Calculated properties

[DD-RSH-CAM] Al7BN8 (Cm), substitutional lanthanum on the boron site (LaB), an ordered alloy (remark: this charge state isn't settled): distance from the La atom to its nearest neighbour, N (charge +2) = 2.26 Å, displacement of the La atom from the lattice site (charge +2) = 0.17 Å, distance from the La atom to its nearest neighbour, N (charge +1) = 2.29 Å, displacement of the La atom from the lattice site (charge +1) = 0.09 Å, distance from the La atom to its nearest neighbour, N (charge 0) = 2.31 Å, displacement of the La atom from the lattice site (charge 0) = 0.11 Å